r2SCAN predicts that amorphous Ge27Ga19S54 (remark: a learned potential made the glass) has an ε(0) of 15.5.

r2SCAN predicts that amorphous (Ta2O5)0.384(Al2O3)0.216(HfO2)0.4 (remark: a learned potential made the glass) has an ε(0) of 15.5.

r2SCAN predicts that amorphous Si0.82Y0.18O0.975N0.623 (remark: a learned potential made the glass) has an ε(0) of 8.04.

r2SCAN gives amorphous (Al2O3)0.418(SrO)0.44(SiO2)0.142 (remark: a learned potential made the glass) an ε(0) of 9.17.

r2SCAN gives amorphous La0.61Al0.39O0.614N0.59 (remark: a learned potential made the glass) an ε(0) of 23.3.

r2SCAN gives amorphous (GeO2)0.667(Ta2O5)0.333 (remark: a learned potential made the glass) an ε(0) of 11.5.

r2SCAN predicts that amorphous (ZnO)0.475(SnO2)0.42(Ga2O3)0.105 (remark: a learned potential made the glass) has an ε(0) of 14.8.

r2SCAN gives amorphous (In2O3)0.562(GeO2)0.438 (remark: a learned potential made the glass) an ε(0) of 13.9.